MACE-MPA-0 (machine-learned potential) gives Cd3HgS2Te2 in P3m1 a VRH shear modulus G of 13.26 GPa, an E_VRH of 35.72 GPa, a C11 of 56.76 GPa, a C12 of 31.21 GPa, a C13 of 27.06 GPa and a C33 of 65.38 GPa. r2SCAN+D4 predicts that SrMgS₂O₈ in R3̄ (remark: without LO-TO splitting) has a highest optical phonon frequency at Γ of 1182 cm^-1. GGA-PBEsol predicts that YZrSb in P4/nmm has a DOS within ~0.4 eV of E_F of 0.837 states/eV per atom and an ω_max(Γ) of the simulation cell of 238.1 cm^-1. GGA-PBEsol predicts that Rb2PdClF2Br in Amm2 (remark: doubtful) has an orientationally averaged effective hole mass (harmonic average) of 1.977 m₀. GGA-PBEsol gives Rb2SnHg2Te4 in C2/m (remark: doubtful) a relative permittivity ε_r (electronic contribution, averaged over directions) of 10.98 and a static refractive index n(0) averaged over directions of 3.314. HSE06 predicts that RbKSb₂S₄ in C2 (-0.8% (001) biaxial strain) has an atomic volume of 31.8 Å^3/atom. LDA+U gives ZnO in P4₂/mmc a DOS within ~0.2 eV of E_F of 0.034 states/eV per atom. HSE06 predicts that W₃VSe₄Te₄ in Pmm2 has a calculated E_gap of 0.00 eV. HISS gives Ta2Pd3Ru3Si4 in I4/mmm a DOS within ~0.4 eV of E_F of 0.457 states/eV per atom and a mixing energy relative to TaRu₃Si₂ and TaPd₃Si₂ in the P4/mmm structure of 88.94 meV/atom. LC-ωPBE gives Y₂C₃N₆ in C2/m (+2.4% (001) biaxial strain) a calculated E_gap of 8.80 eV. mBJ gives GaAl₄As₄Sb in I4̄m2 (remark: doubtful) an orientationally averaged effective hole mass (harmonic average) of 0.292 m₀. r²SCAN gives CsKAg₂O₄ in C2 (-2% (001) biaxial strain) an atomic volume of 22.1 Å^3/atom. LDA predicts that KMnTe2 in I-4m2 has a net spin moment of 1.00 μB/atom. r²SCAN predicts that NaAgAl2S4 in I-4 has a lowest optical phonon frequency at Γ (imaginary shown as negative) of 59.83 cm^-1. GFN1-xTB (tight binding) gives Pb₃SnSe₃Te in R3m an atomic volume of 25.9 Å^3/atom. HSE06 predicts that TaIr₃ in P6₃/mmc has a lowest optical phonon frequency at Γ (imaginary shown as negative) of 114.7 cm^-1.